Task: estimate the PET-MAD-S 1.6 (machine-learned potential) result for MgSc2SnN4 (space group Pmm2, #25) (remark: without LO-TO splitting).
Answer: highest Γ-point phonon frequency 649 cm⁻¹

Q: What does r2SCAN meta-GGA give for Ti2Cu3Ga (space group Cmmm, #65) (remark: doubtful; without LO-TO splitting)?
A: The highest Γ-point phonon frequency is 271 cm⁻¹.

Q: What does DFT (PBEsol) give for NiAs-type palladium monotelluride (strained +2.25% in shear between [1-100] and [0001]) (remark: without LO-TO splitting)?
A: The highest Γ-point phonon frequency is 185 cm⁻¹.

Q: What does DFT (PBEsol) give for Co6PdGe4 (space group P3m1, #156) (remark: without LO-TO splitting)?
A: The highest Γ-point phonon frequency is 322 cm⁻¹.

Task: estimate the r2SCAN meta-GGA result for NbMn4Co (space group F-43m, #216) (remark: doubtful; without LO-TO splitting).
Answer: highest Γ-point phonon frequency 436 cm⁻¹

Q: What does DFT-LDA give for Al3N2As (space group I-4m2, #119) (remark: without LO-TO splitting)?
A: The highest Γ-point phonon frequency is 629 cm⁻¹.

Task: estimate the PET-OMat-S (machine-learned potential) result for MnFe4Pt15 (space group P4/mmm, #123) (remark: without LO-TO splitting).
Answer: highest Γ-point phonon frequency 199 cm⁻¹

Q: What does DFT (PBEsol) give for NaAgI6 (space group P-1) (remark: without LO-TO splitting)?
A: The highest Γ-point phonon frequency is 192 cm⁻¹.

Task: estimate the PET-OMAD-S (machine-learned potential) result for Mg6CdAl (space group P4/mmm, #123) (remark: without LO-TO splitting).
Answer: highest Γ-point phonon frequency 267 cm⁻¹

Task: estimate the DFT (PBEsol) result for Ga5Te6 (space group C2/m, #12) (remark: without LO-TO splitting).
Answer: highest Γ-point phonon frequency 175 cm⁻¹

Task: estimate the DFT (PBEsol) result for Hf3ZrBi2P2 (space group P3m1, #156) (remark: without LO-TO splitting).
Answer: highest Γ-point phonon frequency 389 cm⁻¹

Task: estimate the MACE-MPA-0 (machine-learned potential) result for Rb2KCu3Sb2 (space group R-3m, #166) (remark: without LO-TO splitting).
Answer: highest Γ-point phonon frequency 233 cm⁻¹

Task: estimate the DFT (PBEsol) result for Al3Ga3Sb4As2 (space group P3m1, #156) (remark: without LO-TO splitting).
Answer: highest Γ-point phonon frequency 351 cm⁻¹

Task: estimate the PET-OMat-S (machine-learned potential) result for NiCo3B2 (space group Fmm2, #42) (remark: without LO-TO splitting).
Answer: highest Γ-point phonon frequency 510 cm⁻¹

Q: What does PET-OMat-S (machine-learned potential) give for Y3Pd3CdIn2 (space group Amm2, #38) (remark: without LO-TO splitting)?
A: The highest Γ-point phonon frequency is 163 cm⁻¹.

Task: estimate the DFT (PBEsol) result for Ba5Bi2OTe (space group P4/mmm) (remark: doubtful: two programs disagree under PBEsol; without LO-TO splitting).
Answer: highest Γ-point phonon frequency 213 cm⁻¹